First-principles data

r2SCAN+rVV10 run on RuBi4Cl2 (I4/m) finished: Cl 3p orbital occupancy per atom = 5.5, VBM-referenced center of mass of the occupied Cl 3p partial DOS = -3.35 eV
r2SCAN+U run on NaU3O8 (P-62m) finished: U 6d orbital occupancy per atom = 1.5, VBM-referenced center of mass of the occupied U 6d partial DOS = -4.06 eV, U 5f orbital occupancy per atom = 2.5, VBM-referenced center of mass of the occupied U 5f partial DOS = -1.73 eV, O 2p orbital occupancy per atom = 4.6, VBM-referenced center of mass of the occupied O 2p partial DOS = -3.00 eV
r2SCAN+rVV10 run on C13H18Cl2FeN4O (P1) finished: C 2p orbital occupancy per atom = 2.6, VBM-referenced center of mass of the occupied C 2p partial DOS = -7.03 eV, O 2p orbital occupancy per atom = 4.7, VBM-referenced center of mass of the occupied O 2p partial DOS = -5.90 eV, Cl 3p orbital occupancy per atom = 5.7, VBM-referenced center of mass of the occupied Cl 3p partial DOS = -3.49 eV
r2SCAN run on Y2Ti4Zn3N3 (C2/c) finished: Y 4d orbital occupancy per atom = 2.2, band center ε_4d − EF of occupied Y states = -2.39 eV, Ti 3d orbital occupancy per atom = 2.7, band center ε_3d − EF of occupied Ti states = -2.23 eV, Zn 3d orbital occupancy per atom = 9.9, band center ε_3d − EF of occupied Zn states = -7.00 eV
r2SCAN run on LaCu2Zn (Pnma) finished: La 5d orbital occupancy per atom = 2.7, band center ε_5d − EF of occupied La states = -2.35 eV, La 4f orbital occupancy per atom = 0.2, band center ε_4f − EF of occupied La states = -1.68 eV, Cu 3d orbital occupancy per atom = 9.7, band center ε_3d − EF of occupied Cu states = -3.17 eV
r2SCAN+rVV10 run on Cu2NiTe3 (P21/m) finished: Te 5p orbital occupancy per atom = 4.3, band center ε_5p − EF of occupied Te states = -3.32 eV
r2SCAN+rVV10 run on C5H5BrCuN3O2 (P2_1/c) finished: Cu 3d orbital occupancy per atom = 9.8, VBM-referenced center of mass of the occupied Cu 3d partial DOS = -1.15 eV, C 2p orbital occupancy per atom = 2.4, VBM-referenced center of mass of the occupied C 2p partial DOS = -6.57 eV, O 2p orbital occupancy per atom = 4.3, VBM-referenced center of mass of the occupied O 2p partial DOS = -5.12 eV
r2SCAN run on BaY6Si3B6O24F2 (P3m1) finished: B 2p orbital occupancy per atom = 1.0, VBM-referenced center of mass of the occupied B 2p partial DOS = -5.04 eV, O 2p orbital occupancy per atom = 5.0, VBM-referenced center of mass of the occupied O 2p partial DOS = -2.46 eV, F 2p orbital occupancy per atom = 5.6, VBM-referenced center of mass of the occupied F 2p partial DOS = -3.27 eV
r2SCAN run on TlAs4F13 (I-4) finished: Tl 6s orbital occupancy per atom = 2.0, VBM-referenced center of mass of the occupied Tl 6s partial DOS = -1.23 eV, Tl 6p orbital occupancy per atom = 0.3, VBM-referenced center of mass of the occupied Tl 6p partial DOS = -3.43 eV, As 4s orbital occupancy per atom = 1.6, VBM-referenced center of mass of the occupied As 4s partial DOS = -5.97 eV
r2SCAN+U run on TlNpNbO6 (P-31c) finished: Np 5f orbital occupancy per atom = 3.5, VBM-referenced center of mass of the occupied Np 5f partial DOS = -1.98 eV, Nb 4d orbital occupancy per atom = 2.5, VBM-referenced center of mass of the occupied Nb 4d partial DOS = -4.04 eV, O 2p orbital occupancy per atom = 4.6, VBM-referenced center of mass of the occupied O 2p partial DOS = -2.79 eV
r2SCAN+rVV10 run on C32H36N2O4S2 (P-1) finished: C 2p orbital occupancy per atom = 2.8, VBM-referenced center of mass of the occupied C 2p partial DOS = -5.11 eV, H 1s orbital occupancy per atom = 0.7, VBM-referenced center of mass of the occupied H 1s partial DOS = -5.38 eV, O 2p orbital occupancy per atom = 4.4, VBM-referenced center of mass of the occupied O 2p partial DOS = -4.22 eV
r2SCAN run on La8Si5As (I-4) finished: La 5d orbital occupancy per atom = 2.0, band center ε_5d − EF of occupied La states = -2.09 eV, La 4f orbital occupancy per atom = 0.1, band center ε_4f − EF of occupied La states = -1.41 eV, Si 3p orbital occupancy per atom = 3.0, band center ε_3p − EF of occupied Si states = -1.57 eV
r2SCAN run on RbAg2VO4 (I-42m) finished: Rb 4p orbital occupancy per atom = 6.0, VBM-referenced center of mass of the occupied Rb 4p partial DOS = -10.02 eV, Ag 4d orbital occupancy per atom = 9.9, VBM-referenced center of mass of the occupied Ag 4d partial DOS = -2.39 eV, V 3d orbital occupancy per atom = 3.0, VBM-referenced center of mass of the occupied V 3d partial DOS = -4.20 eV
r2SCAN run on TaFe5 (F-43m) finished: Ta 5d orbital occupancy per atom = 4.2, band center ε_5d − EF of occupied Ta states = -2.87 eV, Fe 3d orbital occupancy per atom = 6.7, band center ε_3d − EF of occupied Fe states = -2.86 eV
r2SCAN run on CsLiGa2H8 (R-3) finished: Cs 5p orbital occupancy per atom = 5.9, VBM-referenced center of mass of the occupied Cs 5p partial DOS = -6.46 eV, Ga 4s orbital occupancy per atom = 0.9, VBM-referenced center of mass of the occupied Ga 4s partial DOS = -5.19 eV, Ga 4p orbital occupancy per atom = 2.1, VBM-referenced center of mass of the occupied Ga 4p partial DOS = -0.79 eV
r2SCAN+rVV10 run on C5H6AgNO3 (P21) finished: Ag 4d orbital occupancy per atom = 9.8, VBM-referenced center of mass of the occupied Ag 4d partial DOS = -1.96 eV, C 2p orbital occupancy per atom = 2.5, VBM-referenced center of mass of the occupied C 2p partial DOS = -5.69 eV, O 2p orbital occupancy per atom = 4.7, VBM-referenced center of mass of the occupied O 2p partial DOS = -4.01 eV
r2SCAN run on La2Mn2C2N (C2/m) finished: C 2p orbital occupancy per atom = 3.3, band center ε_2p − EF of occupied C states = -3.19 eV, N 2p orbital occupancy per atom = 4.0, band center ε_2p − EF of occupied N states = -4.55 eV
r2SCAN run on Ti4Ta2Al3N3 (C2/c) finished: N 2p orbital occupancy per atom = 4.1, band center ε_2p − EF of occupied N states = -6.14 eV
r2SCAN+rVV10 run on C26H28CoF2N4O10 (P-1) finished: C 2p orbital occupancy per atom = 2.6, VBM-referenced center of mass of the occupied C 2p partial DOS = -5.78 eV, O 2p orbital occupancy per atom = 4.8, VBM-referenced center of mass of the occupied O 2p partial DOS = -4.56 eV, F 2p orbital occupancy per atom = 5.3, VBM-referenced center of mass of the occupied F 2p partial DOS = -6.70 eV
r2SCAN run on LaRh2Ge2 (I4/mmm) finished: Ge 4s orbital occupancy per atom = 1.3, band center ε_4s − EF of occupied Ge states = -9.41 eV, Ge 4p orbital occupancy per atom = 2.7, band center ε_4p − EF of occupied Ge states = -3.64 eV
r2SCAN run on CoNiCuSi (F-43m) finished: Co 3d orbital occupancy per atom = 8.0, band center ε_3d − EF of occupied Co states = -2.39 eV, Ni 3d orbital occupancy per atom = 8.9, band center ε_3d − EF of occupied Ni states = -2.36 eV, Cu 3d orbital occupancy per atom = 9.7, band center ε_3d − EF of occupied Cu states = -3.38 eV
r2SCAN run on Mn4FeCo10Ga5 (R-3m) finished: Ga 4s orbital occupancy per atom = 1.2, band center ε_4s − EF of occupied Ga states = -7.54 eV, Ga 4p orbital occupancy per atom = 2.7, band center ε_4p − EF of occupied Ga states = -3.76 eV
r2SCAN run on KNa2O(OH) (I4mm) finished: K 3p orbital occupancy per atom = 6.0, VBM-referenced center of mass of the occupied K 3p partial DOS = -13.52 eV, O 2p orbital occupancy per atom = 5.3, VBM-referenced center of mass of the occupied O 2p partial DOS = -1.37 eV, H 1s orbital occupancy per atom = 0.3, VBM-referenced center of mass of the occupied H 1s partial DOS = -5.52 eV
r2SCAN run on CrGa12Al6 (P-1) finished: Cr 3d orbital occupancy per atom = 5.3, band center ε_3d − EF of occupied Cr states = -2.13 eV, Ga 4s orbital occupancy per atom = 1.1, band center ε_4s − EF of occupied Ga states = -6.06 eV, Ga 4p orbital occupancy per atom = 2.0, band center ε_4p − EF of occupied Ga states = -3.95 eV
r2SCAN run on La2Pd3Zn2 (C2/m) finished: La 5d orbital occupancy per atom = 2.3, band center ε_5d − EF of occupied La states = -2.20 eV, La 4f orbital occupancy per atom = 0.2, band center ε_4f − EF of occupied La states = -2.01 eV, Pd 4d orbital occupancy per atom = 9.4, band center ε_4d − EF of occupied Pd states = -3.01 eV
r2SCAN run on La2Pd4AuSi3 (P-4m2) finished: Au 5d orbital occupancy per atom = 9.6, band center ε_5d − EF of occupied Au states = -4.80 eV, Si 3p orbital occupancy per atom = 2.8, band center ε_3p − EF of occupied Si states = -3.15 eV
r2SCAN+rVV10 run on Cs3Ac2NpSe6 (C2/m) finished: Np 5f orbital occupancy per atom = 4.2, VBM-referenced center of mass of the occupied Np 5f partial DOS = -0.29 eV, Se 4p orbital occupancy per atom = 4.8, VBM-referenced center of mass of the occupied Se 4p partial DOS = -2.24 eV
r2SCAN+rVV10 run on Bi2TeSeCl2 (P3m1) finished: Bi 6s orbital occupancy per atom = 2.0, VBM-referenced center of mass of the occupied Bi 6s partial DOS = -10.01 eV, Bi 6p orbital occupancy per atom = 2.3, Te 5s orbital occupancy per atom = 1.9, VBM-referenced center of mass of the occupied Te 5s partial DOS = -10.06 eV, Te 5p orbital occupancy per atom = 4.2
r2SCAN+rVV10 run on C11H19Cl2FeN2PS (P-1) finished: N 2p orbital occupancy per atom = 3.4, VBM-referenced center of mass of the occupied N 2p partial DOS = -6.24 eV, H 1s orbital occupancy per atom = 0.6, VBM-referenced center of mass of the occupied H 1s partial DOS = -6.35 eV, Fe 3d orbital occupancy per atom = 6.3, VBM-referenced center of mass of the occupied Fe 3d partial DOS = -3.04 eV
r2SCAN run on Mn2FeAlC (P4/mmm) finished: Mn 3d orbital occupancy per atom = 5.6, band center ε_3d − EF of occupied Mn states = -2.95 eV, Fe 3d orbital occupancy per atom = 6.6, band center ε_3d − EF of occupied Fe states = -2.84 eV, Al 3p orbital occupancy per atom = 2.6, band center ε_3p − EF of occupied Al states = -3.53 eV
r2SCAN run on Rb2Ag(SCN)3 (P21/c) finished: Rb 4p orbital occupancy per atom = 6.0, VBM-referenced center of mass of the occupied Rb 4p partial DOS = -9.86 eV, Ag 4d orbital occupancy per atom = 9.9, VBM-referenced center of mass of the occupied Ag 4d partial DOS = -2.53 eV, C 2p orbital occupancy per atom = 2.2, VBM-referenced center of mass of the occupied C 2p partial DOS = -4.34 eV
r2SCAN run on ScIrPtIn (I-4m2) finished: Sc 3d orbital occupancy per atom = 1.8, band center ε_3d − EF of occupied Sc states = -2.91 eV, Ir 5d orbital occupancy per atom = 8.2, band center ε_5d − EF of occupied Ir states = -2.61 eV, Pt 5d orbital occupancy per atom = 9.0, band center ε_5d − EF of occupied Pt states = -3.77 eV